Calculated properties

Within DFT-PBEsol, magnesium copper oxide (MgCu7O8) [Pm] is found to have an average distance from the Cu site to its 4 nearest neighbors of 1.934 Å.